PdSeS(010) (P2_12_12_1, #19) (slab thickness = 11.5 Å) was studied in DFT (PBEsol), where its surface energy equals 0.65 J/m2.